HSE06+D3 predicts that TiHf2S4Se2 in C2/m has a theoretical energy gap of 1.02 eV.
r2SCAN predicts that Pb3ZnLa5 in P6_3/mcm has an electronic DOS in a window of about ±0.4 eV centered on the Fermi energy of 1.021 states/eV per atom, a G_H of 20.87 GPa, an isotropic Young's modulus in the Voigt–Reuss–Hill (VRH) scheme of 54.77 GPa, a C11 of 89.24 GPa, a C12 of 49.84 GPa and a C13 of 30.43 GPa.
PBEsol predicts that Ca substituting for Cd in wurtzite CdSe in P63mc (1 in 18) has a substitution energy E_sub of -2.22 eV.
MACE-MPA-0 (machine-learned potential) predicts that a (11-20)-oriented Nb10Ge7 surface in P-31m (7.8 Å film) has a surface energy σ of 1.96 J m-2.
HSEsol predicts that a (001)-oriented Ga3La surface in C2/m (13.9 Å film) (remark: doubtful: it includes the strain energy of another functional's geometry) has a surface energy σ of 1.15 J m-2.
HSE06 predicts that Cu substituting for Ag (5-fold site) in Ba2Ag3GaAl4 in P-4m2 (16.7% Cu) (remark: doubtful: the cells may differ in a second way, such as a distortion that only some of them made, so their differences needn't come from the stated change) has an electronic DOS in a window of about ±0.4 eV centered on the Fermi energy of 0.464 states/eV per atom.
rVV10 gives a Fe-on-Zr substitution (FeZr) in CdI2-type zirconium ditelluride (1 in 9) a substitution energy E_sub of 3.37 eV.
PBEsol predicts that a (11-20)-oriented Co2RhMo surface in P3m1 (4.0 Å film) has a WF of 4.44 eV.
When NiO (Fm-3m) is measured, the ordered moment is 2 μB (for Ni, bulk). SOGGA gives bunsenite (nickel(II) oxide) (remark: not the ground state; doubtful: the moment doesn't fit the electron count, so bands are partly filled on this k-mesh) a maximum local spin moment of 1.275 Bohr magnetons.
r2SCAN+rVV10 gives a neutral Cr vacancy defect (VCr) in Cr2MgTe4 in Fd-3m (28-atom cell) (remark: doubtful: the moment doesn't fit the electron count, so bands are partly filled on this k-mesh) a net spin magnetic moment per cell of 18.12 Bohr magnetons and a maximum local spin moment of 3.306 Bohr magnetons.
SevenNet-l3i5 (machine-learned potential) gives a B-on-C substitution (BC) (site 6 of 6) in GeSiC3 in Cm (1 in 18) a substitution energy E_sub of -1.59 eV.
PBEsol gives Sr2Ba2LiB3N6 in Fmmm an effective mass of electrons of 0.39 mₑ.